Simulation summary

Mo<sub>3</sub>KS<sub>3</sub> [P6<sub>3</sub>/m, no. 176] was studied in DFT-LDA, where its volume equals 20 Å³/atom. Within r²SCAN+rVV10, a sheet of GaTlSeTe [P6<sub>3</sub>mc, no. 186] (1L) is found to have a work function of 5.0 eV. zinc-blende SnC [F-43m, no. 216] was studied in r2SCAN meta-GGA, where its lattice constant a equals 5.051 Å, its density equals 6.737 g/cm³, its mean distance to the nearest neighbour equals 2.187 Å and its mean distance from Sn to its 4 nearest neighbours equals 2.187 Å. Ga<sub>2</sub>S<sub>2</sub>Te [I4<sub>1</sub>md, no. 109] was studied in DFT (PBE), where its volume equals 27 Å³/atom. Within DFT (PBEsol), Ba<sub>2</sub>F<sub>2</sub>BrI [P4mm, no. 99] is found to have a lattice constant a of 4.500 Å, a lattice constant c of 7.844 Å, a density of 5.430 g/cm³, a mean distance to the nearest neighbour of 2.908 Å and a mean distance from Br to its 8 nearest neighbours of 3.405 Å. WHfLi<sub>2</sub>O<sub>6</sub> [R3, no. 146] was studied in DFT (PBE), where its theoretical band gap equals 3.1 eV. Within DFT (PBEsol), oxygen incorporated on the carbon sublattice (O<sub>C</sub>) (next to 4 Hf and 2 Ta) in Ta<sub>2</sub>HfC<sub>3</sub> [I4/mmm, no. 139] (1 out of 15) is found to have a substitution energy of -3.3 eV. The (110) surface of zinc-blende BP [F-43m] (9.6 Å film) was studied in DFT (PBEsol), where its ionization energy equals 5.6 eV. Sn2AsBr [Pmn21] was studied in DFT (PBE), where its theoretical band gap equals 0.4 eV. A (0001) film of Cu (thickness t ≈ 14 Å) was studied in DFT (PBEsol), where its work function equals 5.0 eV. Within DFT (PBEsol), magnesium incorporated on the strontium sublattice (Mg<sub>Sr</sub>) in cubic TiSrO<sub>3</sub> [Pm-3m, no. 221] (1 out of 8) is found to have a lattice constant a of 3.882 Å, a mean distance from the doped site to its 12 nearest neighbours of 2.714 Å and a change in volume per atom of -0.833 %. Within DFT (PBE), arsenic incorporated on the silicon sublattice (As<sub>Si</sub>) (next to 1 Mo, 5 Pt and 2 Si) in Pt<sub>2</sub>MoSi<sub>3</sub> [Pmc2<sub>1</sub>, no. 26] (1 out of 12) is found to have a density of states within about 0.4 eV of the Fermi level of 0.238 states/eV per atom.